When WZ InAs is calculated with DFT-PBE, the length of lattice vector a is 4.356 Å, the cell length c is 7.158 Å, the crystal density is 5.357 g cm⁻³, the nearest-neighbor distance averaged over all atoms is 2.671 Å and the minimum interatomic distance is 2.671 Å. Experiment gives InAs (P63mc) a = 4.274 Å (wurtzite). Experiment gives InAs (cubic, F-43m) a density of 5.667 g/cm³ (300 K).
When Sb replacing Si (SbSi) in sinoite (Si2N2O) (1 of 12 replaced) is calculated with DFT-PBE, the length of lattice vector a is 9.136 Å, the b is 5.578 Å, the cell length c is 4.944 Å, the average distance from the dopant site to its 4 nearest neighbors is 2.057 Å and the ΔV/V (per-atom volumes) is 3.390 %.
When AlGaB4N6 (space group No. 156) is calculated with DFT-PBE, the length of lattice vector a is 2.769 Å and the cell length c is 13.81 Å.
We ran DFT-PBEsol on AlGa2PAs2 (space group No. 8) ((001) biaxial strain ε∥ = -1%, ordered-cell indexing) and found that its length of lattice vector a is 12.98 Å, its b is 3.916 Å and its cell length c is 5.629 Å.
When SnGe (tin germanide) (space group No. 186) is calculated with DFT-PBEsol, the length of lattice vector a is 4.311 Å, the cell length c is 7.086 Å, the crystal density is 5.573 g cm⁻³, the nearest-neighbor distance averaged over all atoms is 2.642 Å and the smallest separation between two non-hydrogen atoms is 2.642 Å.
When Ti substituting for Sc in double perovskite Ba2ScNbO6 (space group Fm-3m) (1 in 4) is calculated with DFT-r2SCAN, the length of lattice vector a is 8.210 Å, the average distance from the dopant site to its 6 nearest neighbors is 2.043 Å and the ΔV/V (per-atom volumes) is -1.248 %.
When Li substituting for Ag in RuNi2AgAl4 (space group P4/mmm) (1 in 4) is calculated with DFT (LDA), the length of lattice vector a is 4.150 Å, the cell length c is 5.875 Å, the average distance from the dopant site to its 8 nearest neighbors is 2.529 Å and the ΔV/V (per-atom volumes) is -1.150 %.
We ran DFT-PBEsol on CSi7 (space group R3) and found that its length of lattice vector a is 8.749 Å and its cell length c is 5.631 Å.